When S on As's site near the interface of Al2O3 on As-terminated In0.5Ga0.5As(001) (4.0 Å into the In0.5Ga0.5As from interface 1, the upper As-terminated (001) face of In0.5Ga0.5As against Al2O3) is calculated with TASK (remark: one site in one model; one charge is only metastable; the same calculation in HSE06 missed its lab check), the thermodynamic charge transition level ε(+1/0) referenced to the In₀.₅Ga₀.₅As valence band maximum is 0.99 eV, the thermodynamic charge transition level ε(+1/-1) referenced to the In₀.₅Ga₀.₅As valence band maximum is 0.99 eV and the thermodynamic charge transition level ε(0/-1) referenced to the In₀.₅Ga₀.₅As valence band maximum is 1.00 eV.
When diffusion of the interstitial H along the coincidence interface of tetragonal MoSi2(110) with two sheets of graphene (4:13 coincidence cell, 13.9° rotation, graphene strained 2.1% and 1.8%) is calculated with r2SCAN+rVV10 (remark: the same calculation in r2SCAN missed its lab check; an idealized interface), the energy change on moving the defect from bulk MoSi₂ to the boundary (negative if energetically favourable) is -1.23 eV.
We ran r2SCAN+rVV10 on an unsupported (1̄01) nanosheet comprising 8 cationic layers of m-Hf₀.₅Zr₀.₅O₂ (P21/c) (Hf and Zr on alternating planes, each surface covered with 5 H₂O per 35 Å² cell) (remark: not checked against measurements; some molecules are loosely bound and turn easily; sensitive to the arrangement of H; the k-mesh can miss a band edge) and found that its electron affinity χ (two-surface average) is 1.65 eV.
We ran r2SCAN+rVV10//rev-vdW-DF2 on the reaction Ru(cymene)(tmm)* → Ru(cymene)* + tmm* on Ru(0001) precovered with 3.8 NH per nm² (1.59 nm² cell, cymene: p-cymene, tmm: trimethylenemethane) (remark: the same calculation in rev-vdW-DF2 missed its lab check on clean surfaces' barriers; the path may rise further; only an estimate, as no saddle converged) and found that its transition-state energy relative to the adsorbed reactant is 1.53 eV and its transition-state energy referenced to the vapor-phase reactant is 0.13 eV.
We ran binary-encounter-Bethe (BEB) theory on G0W0 levels//ωB97X-D3(BJ) on gaseous Ga(OAc)3 (name: tris(acetato)gallium) (remark: not checked against measurements) and found that its electron energy at the ionization cross section maximum is 90 eV.
When a free-standing (001) film of 2 cation layers cut from α-PbO2-type (Pbcn) SnO2 (indexed on a 4.7 × 5.7 × 5.2 Å cell, bare) is calculated with one-shot HSE06 on r2SCAN+rVV10 orbitals and geometries (remark: not checked against measurements), the bulk transformation energy from rutile (P42/mnm) to the polymorph from which the slab was cut is 59.5 meV per cation.
We ran r2SCAN+rVV10 on a surface Zr atom (bonded to 5 O, and to O of the adsorbate; 1.2 Å below the adsorbate-free surface's top heavy atom; one of 2 alike) beside reacted MoO2Cl2 (split into ClMoO2 (on O and Zr) and Cl (on Zr)) on pristine (001) facet of m-ZrO₂ (areal coverage of 0.93 per square nanometer) (remark: the surface is metastable, as it has a lower form; other products may be lower) and found that its shortest Zr-O bond distance is 1.96 Å, its largest bond length d(Zr–O) is 2.30 Å and its Zr(surface)-O(adsorbate) bond distance is 2.14 Å.
When an In atom (bonded to 6 O; 3.75 Å from the defect) at an O vacancy holding one H (charge +1; as H on metal; the missing O was bonded to 2 In and 1 Zn; nearest metals Zn at 1.8 Å, In at 2.1 Å, In at 2.6 Å, In at 3.7 Å and Zn at 3.8 Å) in amorphous In-Zn-O with In:Zn = 2:1 is calculated with r2SCAN (remark: not checked against measurements; a learned potential made the glass; includes a lasting rearrangement of the glass; without the cell's charged background, about 0.2 eV higher per unit of positive charge; with the core hole its sign may differ), the initial-state indium 1s core-electron binding energy minus its mean value in the film without defects is 0.24 eV and the initial-state indium 1s core-electron binding energy minus that of the same atom without the defect is 0.01 eV.
When the etch step CH3F(g) → CH3 (on 1 Au) + F (on 2 Au) (CH3F breaking its C-F bond) on clean Au(111) surface (in-plane supercell area: 1.16 nm2) is calculated with r2SCAN+rVV10 (remark: a structure isn't fully relaxed), the ZPE correction to E_a (from the adsorbed state) is -0.10 eV and the zero-point correction to the apparent activation barrier, measured from the separated reactants is -0.09 eV.
We ran LAK ΔSCF on r2SCAN geometries on an O atom (neighbours Ga at 1.82 Å (which has 4 O), In at 2.25 Å (6 O), In at 2.31 Å (6 O), In at 2.39 Å (6 O); 2.19 Å from the defect) at an O vacancy (charge +2; the missing O was bonded to 2 In and 1 Ga; nearest metals In at 2.0 Å, In at 2.3 Å, Ga at 2.5 Å, In at 3.1 Å and In at 3.4 Å) in amorphous In-Ga-Zn-O (In:Ga:Zn = 2:1:1) (remark: not checked against measurements; a learned potential made the glass; includes a lasting rearrangement of the glass; without the cell's charged background, about 0.2 eV higher per unit of positive charge) and found that its O 1s XPS binding energy shift vs. the mean over O atoms in the defect-free film is 0.70 eV.
When a free-standing TiO₂(110) thin film (rutile, P42/mnm, 6 cation layers) (2×1 in-plane supercell, bare slab, 2 Y replacing Ti plus 1 O vacancy in a 38 Å² cell, dopants in the topmost cation layer) is calculated with r2SCAN on r2SCAN+rVV10 geometries (remark: not checked against measurements; includes a lasting rearrangement of the host), the solution energy (taking up bixbyite Y2O3 and giving off rutile TiO2) is 0.380 eV per Y and the change in vacuum-level offset upon doping (face nearer the dopants minus far face) is -0.59 eV.
We ran r2SCAN on an O atom (bonded to 4 In; 2.66 Å from the defect) at interstitial H (charge -1; as H on metal; nearest metals In at 1.9 Å, In at 1.9 Å, In at 2.4 Å, In at 3.1 Å and In at 3.2 Å) in amorphous In-Ga oxide (In:Ga = 3:1) (remark: not checked against measurements; a learned potential made the glass; usually not the lowest form at this charge; without the cell's charged background, about 0.2 eV higher per unit of positive charge; with the core hole its sign may differ) and found that its initial-state oxygen 1s core-electron binding energy minus its mean value in the film without defects is -0.35 eV and its initial-state oxygen 1s core-electron binding energy minus that of the same atom without the defect is -0.12 eV.
We ran harmonic transition-state theory on optB88-vdW//rev-vdW-DF2 on SiBr₃I* dissociation to SiBr₂I* + Br* over Si-terminated HfSi(210) (lattice constants b < c < a) (remark: the same calculation in rev-vdW-DF2 missed its lab check on barriers; an adsorbate has partly split; a pose with a barely broken bond is lower; a lower path, on which other bonds change too, may exist; the barrier may be too low, as DFT didn't follow the whole path; it probably has a faster way to split) and found that its log10 of the forward rate constant in s⁻¹ at 200 °C is 9.0, its log10 of the forward rate constant in s⁻¹ at 300 °C is 9.5 and its log10 of the forward rate constant in s⁻¹ at 400 °C is 9.8.
We ran r2SCAN + T-matrix on a W atom occupying a C lattice site in 3C-silicon carbide in F4̄3m (q = +2, W displaced from the lattice site after relaxation) (remark: not checked against measurements; the defect's scattering is probably a little low; a charged defect's resonance can depend on the cell's size) and found that its lowest phonon scattering resonance frequency (sharp or broad) from phase-shift analysis is 3.6 THz.
We ran HSE06 on r2SCAN geometries on an O atom (bonded to 1 In and 2 Ga; 3.08 Å from the defect) at an O vacancy (charge +2; the missing O was bonded to 2 Ga and 1 Zn; nearest metals Ga at 1.8 Å, Zn at 1.9 Å, Ga at 2.7 Å, In at 3.1 Å and Zn at 3.1 Å) in amorphous In-Ga-Zn-O (In:Ga:Zn = 1:3:6) (remark: such values missed their lab check; a learned potential made the glass) and found that its ¹⁷O QCC (C_Q) is 3.77 MHz.
We ran PBEsol at r2SCAN's lattice on Ge on La's site next to N on O's site in hexagonal La2O3 in P-3m1 (charge 0, at a 4-fold site of O, C1 but nearly Cs symmetry) and found that its N–Ge bond length at the defect is 1.802 Å.
When an ordered monolayer of the carboxylic acid C13H26O2 (R-COOH → RCOO* + ½ H2, R = dodecyl) on bare (110) surface of RuAl (Γ = 3.99 molecules nm⁻², 1/cell) is calculated with BEEF-vdW on rev-vdW-DF2 geometries (remark: not checked against measurements; r2SCAN+rVV10's magnetism here may be an artefact), the average reaction energy per adsorbate (uncoated surface and gas as reference, negative = favourable) is -1.89 eV and the bare-substrate work function is 4.90 eV.
We ran HSE06 on r2SCAN geometries on an O atom (bonded to 2 In, 1 Ga and 1 Zn at 1.89 to 2.49 Å) in amorphous In-Ga-Zn-O (In:Ga:Zn = 3:2:1) (defect-free, melt-quenched sample 3) (remark: such values missed their lab check; a learned potential made the glass; the sign means little, as η is near 1) and found that its ¹⁷O QCC (C_Q) is 2.51 MHz.
When Tc on Ti's site in rutile TiO2 in P42/mnm (charge -2, spin 3/2, about Cs symmetry, nucleus: O with 2 Ti at 1.86 to 1.95 Å and 1 Tc at 2.06 Å, 2.06 Å from the atom with the most spin, mean of 2 alike) is calculated with HSE06 (remark: this charge is never the stable one), the isotropic ¹⁷O HFCC is -0.76 MHz, the anisotropic part b of the ¹⁷O hyperfine interaction (A∥ = a_iso + 2b) is -1.69 MHz, the nuclear quadrupole coupling constant of ¹⁷O is -2.60 MHz, the η_Q is 0.68, the site spin magnetisation (Voronoi-cell integration) is 0.037 electrons and the site-projected net spin of p character (PAW sphere) is 0.017 electrons.
When the etch step (*O)Si(OH)3 + H2O(g) + H2O(g) → *OH + H2O(g) + Si(OH)4(g) (H2O breaking the last Si-O back bond, with a second H2O as the proton's relay; once the site has reacted with 2 H2O) on a-Si₂N₂O (1.7 NH₂ nm⁻², 3.4 OH nm⁻², 3.4 NH nm⁻²) (at the Si atom initially coordinated to four O atoms at 1.62, 1.62, 1.63 and 1.63 Å, breaking the 1.62 Å bond, 1.18 nm² supercell) is calculated with r2SCAN+rVV10 (remark: its edge-sharing tetrahedra may be unusually reactive; one patch of a glass that a learned potential made; one site of one small amorphous model; the surface is metastable, as it has a lower form), the calculated E_LUMO − E_HOMO of the reacted thin slab (surface states counted, any gas product removed) is 4.43 eV.
When a Be atom occupying a B lattice site adjacent to a C atom occupying a N lattice site in cubic boron nitride (energetically preferred configuration in each charge state) is calculated with DD-r2SCAN (remark: not checked against measurements), the relaxation volume ΔV_rel of the 0 charge state is 5.0 Å^3, the rate of change of formation energy with (001) in-plane biaxial tensile strain at charge 0 is -201 meV/%, the rate of change of the formation energy with uniaxial-stress tensile strain along [110], q = 0, lowest value over orientations is -130 meV/% and the maximum ∂E_form/∂ε over orientations, uniaxial tension along [110] with lateral relaxation, charge state 0 is -73 meV/%.
We ran rev-vdW-DF2//r2SCAN+rVV10 on the reaction NH3 → NH2* + H* (dissociative adsorption) on adsorbate-free InP(110) (1.47 nm² simulation cell) (remark: r2SCAN+rVV10 missed its lab check on barriers) and found that its E_a from the adsorbed state is 1.84 eV, its TS energy vs. separated reactants is 0.73 eV and its reverse barrier height E_b,rev is 0.20 eV.
We ran binary-encounter-Bethe (BEB) theory on G0W0 levels//ωB97X-D3(BJ) on gaseous SiMe(NH2)3 (name: triamino(methyl)silane) (remark: not checked against measurements) and found that its Maxwellian-averaged ionization rate coefficient at an electron temperature of 2 eV is 4.2e-16 m³/s, its Maxwellian-averaged ionization rate coefficient at an electron temperature of 3 eV is 3.3e-15 m³/s, its Maxwellian-averaged ionization rate coefficient at an electron temperature of 5 eV is 2.1e-14 m³/s and its Maxwellian-averaged ionization rate coefficient at an electron temperature of 10 eV is 1.1e-13 m³/s.
We ran r2SCAN on a Fe atom occupying a Ti lattice site in tetragonal Al1 N2 Ti1 in I4₁/amd (chemically ordered alloy) and found that its net Bader charge of iron is 1.23 e, its magnetic moment on the Fe atom is 3.29 μ_B, its relaxation volume is 0.0 Å^3 and its shortest iron-nitrogen distance is 2.11 Å.